Computed values

Task: estimate the HSE06 result for Cu2GeMgSe4 (I-42m).
Answer: ΔE_f -0.6 eV atom⁻¹